Computed values

LuScAsTe [R3m] by DFT-PBEsol => lowest optical-branch frequency at the BZ center (negative for an imaginary mode) 110.1 cm^-1, e-ph resistivity at 300 K (I ∥ ab) 24.21 μΩ cm, phonon-limited resistivity along the c axis at 300 K 110.7 μΩ cm, λep 0.248, electron mean free path at 300 K 6.670 nm